Calculations on an N atom (in C12H31MoN4; bonded to 2 C and Mo; N-C 1.45 to 1.46 Å, N-Mo 1.96 Å) of the adsorbed product of the step O-H* + Mo(NtBu)2(NMe2)2 → O-Mo(NtBu)(NHtBu)(NMe2)2* on (101)-oriented α-cristobalite SiO₂ with a single-silanol surface concentration of 4.9 × 10¹⁴ cm⁻² (0.61 nm⁻² coverage) with PBEsol ΔSCF on r²SCAN+rVV10 geometries (remark: its lab check passed, but had no case like this; the product may have lower forms) yield a N 1s core ionization energy (relative to the vacuum level of the surface with no adsorbate, calibrated using one experimental peak) of 403.88 eV. With PBEsol ΔSCF on r²SCAN+rVV10 geometries, we obtain for an N atom (in C4H14N3Zr; bonded to 2 C and Zr; one of 2 alike) of the adsorbed product of the step N-Zr(NMe2)3* + NH3 → N-Zr(NH2)(NMe2)2* + HNMe2 (earlier: Zr(NMe2)4 binds at N-H and loses NMe2 as HNMe2) on NH₂/NH-terminated β-Si₃N₄(0001) with 6.0 NH₂ nm⁻² and 6.0 NH nm⁻² (0.67 nm⁻² coverage) (remark: its lab check passed, but had no case like this; the product may have lower forms) a N 1s core ionization energy (relative to the vacuum level of the surface with no adsorbate, calibrated using one experimental peak) of 401.36 eV and a N 1s binding energy shift relative to the substrate peak of 0.80 eV.